Calculated properties

| crystal | symmetry | case | theory | remark | result |
|---|---|---|---|---|---|
| Ru2Al3 | I4/mmm | - | optB88-vdW//rev-vdW-DF2 | not checked against measurements | Gibbs free energy of formation at 200 °C (harmonic approximation) -0.665 eV atom⁻¹; Gibbs free energy of formation at 300 °C (harmonic approximation) -0.661 eV atom⁻¹; Gibbs free energy of formation at 400 °C (harmonic approximation) -0.656 eV atom⁻¹ |
| wurtzite AlN with Ca on 16.7% of the cation sites and Zr on 16.7% of the cation sites | - | (0001) film at +2% biaxial strain, one quasi-random Al32Ca8Zr8N48 cell, single domain | PBEsol | the same calculation in r2SCAN+rVV10 missed its lab check | substrate-clamped piezoelectric constant d33,f in the out-of-plane direction 14.89 pm/V |
| wurtzite-structure GaN | - | (0001) film, -3% epitaxial strain | PBEsol | not checked against measurements | stiffened longitudinal acoustic velocity along c 8.39 km s⁻¹ |
| polar orthorhombic (Pca21) Hf0.5Zr0.5O2 with Si on 6.25% of the cation sites | - | (111) film, 0% biaxial strain, one Hf15Zr15Si2O64 SQS, lowest-barrier unconstrained switching path found, 32 f.u. | r2SCAN | not checked against measurements; may be too low | energy barrier for polarization reversal 6.4 meV per formula unit |
| germanium (100) surface (2×1) whose dimers each carry one hydrogen atom and one SH group, with all the groups on the same side of the row | - | C atom (in C3H9Si; bonded to 3 H and Si; one of 3 alike) of the adsorbed product of the step S-H* + SiMe3(NMe2) → S-SiMe3* + HNMe2, areal coverage of 0.78 per square nanometer | HSE06 ΔSCF on r2SCAN+rVV10 geometries | its lab check passed, but had no case like this; the product may have lower forms | C 1s core ionization energy (relative to the vacuum level of the surface with no adsorbate, calibrated using one experimental peak) 288.94 eV |
| β-Si3N4 (0001) surface with NH2 and NH densities of 6.0 and 6.0 nm⁻², respectively | - | reaction N-InMe2* + NH3 → N-InMe(NH2)* + CH4 (co-reactant's ligand exchange; following N-H* + InMe3 → N-InMe2* + CH4; the grafted In is bonded to one N and two NH2 of the surface), 1.50 nm² supercell | r2SCAN+rVV10 | - | Bader net atomic charge on the reacting In atom, transition state 1.60 e; Bader net atomic charge on the reacting C atom, transition state -0.41 e; Bader net atomic charge on the reacting N atom, transition state -1.22 e; Bader net atomic charge on the reacting H atom, transition state 0.44 e |
| non-crystalline InGaZnO4 carrying 6.9 OH per nm² of surface | - | C atom (in a molecule with no bond to the surface; bonded to 3 H and C; one of 2 alike) of intact adsorbed Ru(EtCp)2, areal coverage of 0.86 per square nanometer | r2SCAN ΔSCF on r2SCAN+rVV10 geometries | its lab check passed, but had no case like this; one small patch, and a learned potential made the glass; the surface is metastable, as it has a lower form | C 1s core ionization energy (relative to the vacuum level of the surface with no adsorbate, calibrated using one experimental peak) 289.57 eV |
| BaAlGeF | P4/nmm | after r2SCAN structural relaxation | LAK | - | resistivity–mean free path product for transport along a, constant-λ approximation 60.9 ×10⁻¹⁶ Ω m²; ρλ along the c axis at constant λ 30900 ×10⁻¹⁶ Ω m²; ρ×λ figure of merit (constant mean free path, from the isotropic average of the conductivity tensor) 91.2 ×10⁻¹⁶ Ω m² |
| free-standing (110) slab of monoclinic (P21/c) HfO2 with 8 cation layers | - | double-sided H2O adsorption, 5 per side per 38 Å² cell | r2SCAN on r2SCAN+rVV10 geometries | not checked against measurements; some molecules are loosely bound and turn easily; sensitive to the arrangement of H | absolute electrostatic potential energy difference between the vacuum regions on either side of the slab 0.01 eV |
| intermediate of the aqueous Si(OSiH3)2F-OSiH3 + H2PO4⁻ reaction (Si–O cleavage, SiO2 cluster model) | - | 3 further explicit waters, etchant at 1 mol/L, associative path; at this point: adduct | B3LYP-D4/C-PCM | - | distance between the central Si and the leaving O 1.679 Å |
| cleavage of the Si-N bond in Si(OH)3-N(SiH3)2 (Si3N4 cluster model) by aqueous HF in the presence of HCl | - | associative mechanism, 3 additional explicit waters, preformed etchant complex at 1 mol/L | LC-ωPBE-D3(BJ)/SMD//B3LYP-D4 | this method missed its lab check | complexation free energy at 25 °C (reactant complex minus separated reactants) 18.2 kJ/mol; Gibbs free energy of the first transition state (Si-F bond formation and H transfer) relative to the separated reactants at 25 °C 56.1 kJ/mol; Gibbs energy of the addition intermediate at 25 °C measured from the isolated reactants 2.8 kJ/mol; G(TS2) − G(separated reactants) for the Si–N bond-breaking step at 25 °C 7.4 kJ/mol; Gibbs free energy change from the separated reactants to the product complex at 25 °C -37.3 kJ/mol |
| surface step SiH4* + F* → SiH3* + HF* on the (110) face of tungsten | - | - | r2SCAN+rVV10//rev-vdW-DF2 | not checked against measurements | energy of reaction with all species adsorbed separately 1.40 eV |
| bare Ru(0001) | - | bis(2,4-dimethylpentadienyl)ruthenium adsorbed on a full inhibitor layer of bis(dimethylamino)dimethylsilane (bound by SiMe2(NMe2)2 → SiC6H17N2* + ½ H2; 1.9 per nm²), 1.57 nm² cell | rev-vdW-DF2//r2SCAN+rVV10 | not checked against measurements | E_ads of the molecule (negative = bound) -0.65 eV |
| hydrogenated amorphous silicon carbonitride (SiCN:H) with 39% H (modelled as Si36N22C28H54) | - | reaction Si-N + HBr → Si-Br + H-N of one molecule with one Si-N bond, at one 1.76 Å bond picked as typical, with the attacked Si bonded to 1 H, 1 N and 2 C, and the leaving N to 3 Si at angles of 106° and 117° to the bond | r2SCAN+rVV10 | barely checked against measurements; the glass is a bond-switching model; probably about 0.2 eV too low, to judge by coupled cluster on molecules; the highest of 2 saddles | TS energy (relative to the isolated molecule and bare glass) 0.34 eV |
| interface between bcc Mo(110) and fcc Cu(111) containing 7.8 nitrogen atoms per square nanometer | - | stacking from bottom to top, 11:14 coincidence cell, strain ≤ 1.7%, close-packed rows rotated by 4° from one crystal to the next | r2SCAN + Landauer transport | this method missed its lab check on sharp joins of pure metals; an idealized interface | specific resistance (resistance × area) 1.07 fΩ m²; average reflection probability R for electrons incident from the lower Mo side 55.6 %; electron reflection coefficient R (mean), top Cu side incidence 54.1 %; Landauer conductance per unit cross-sectional area 0.5116 ×10¹⁵ S/m² |
| germanium-doped tetragonal-phase ZrO2 (P42/nmc), doping level 6.25% of cation sites | - | epitaxially strained to the (111) plane of the polar phase at +2% biaxial strain, in its own lowest-energy orientation, single Zr30Ge2O64 SQS | PBEsol | the same calculation in r2SCAN+rVV10 missed its lab check; the polar phase is strongly distorted; the tetragonal cell is distorted, and is tetragonal only on average | energy relative to the polar orthorhombic Pca2_1 film -15.8 meV per formula unit |
| (010)-oriented YF3 surface | - | reaction Y(OCH3)2* + F* + Si(CH3)3(OCH3)(g) → Y(OCH3)3* + SiF(CH3)3(g) at a top Y atom (originally bonded to 8 F), 1.66 nm² supercell | rev-vdW-DF2//r2SCAN+rVV10 | not checked against measurements; a state may be metastable | reaction energy of the ligand uptake step 0.39 eV |
| 4H-SiC | P63mc | Cr on Si's site, 4H polytype, charge -1, spin 3/2, on the quasi-cubic site of Si, about Cs symmetry, nucleus: Cr with 4 C at 2.00 to 2.03 Å, part of the defect and with the most spin | PBEsol on HSE06 geometries | not checked against measurements | nuclear quadrupole coupling e²qQ/h of ⁵³Cr 24.4 MHz |
| P on Si sites of the (131) twin boundary in the C54 polymorph of TiSi2 | - | 2.74 solute atoms per nm², axes named a < b < c | PBEsol + Landauer transport | the same calculation in r2SCAN missed its lab check on pure metals' clean boundaries; may not be converged | solute contribution to the specific grain boundary resistance -0.060 fΩ m²; specific resistance (resistance × area) 1.86 fΩ m²; R̄ 53.6 %; Landauer conductance per unit cross-sectional area 0.2886 ×10¹⁵ S/m² |
| LuSn2 | Cmcm | r2SCAN structure, axes c < a < b | r2SCAN with spin–orbit coupling | - | average carrier speed at the Fermi level 8.70 ×10⁵ m/s |
| cadmium-doped ZrO2 in the polar Pca2_1 phase, Cd on 3.12% of cation sites with compensating V_O on 1.56% of O sites | - | zero external stress, random alloy modelled by one Zr31CdO63 SQS | LDA | not checked against measurements | mean optical dielectric constant 5.47 |
| acetone adsorbed on amorphous Si2N2O with 1.7 NH2, 3.4 OH and 3.4 NH per nm² | - | associative (non-dissociative) adsorption at 0.85 nm⁻² | r2SCAN+rVV10 | one small patch, and a learned potential made the glass; the surface is metastable, as it has a lower form | surface distortion energy 3.13 eV; ΔE_def of the adsorbate 2.33 eV; adsorbate-slab interaction energy, excluding deformation energies -6.53 eV; adsorption energy contribution from nonlocal vdW correlation -0.33 eV |
| Co | P6_3/mmc | pulled along [2-1-10] under a steady isostatic pressure of 4 GPa, otherwise free to deform, stress and strain zeroed after pressurization | PBEsol | - | true axial stress σt under 10% tensile strain 13.7 GPa |
| AlN | - | substitutional Cd impurity at the Al site (Cd_{Al}) | DD-RSH-CAM | this method missed its lab check on levels | full width at half maximum of the emission band at room temperature for electron capture at charge 0 0.59 eV |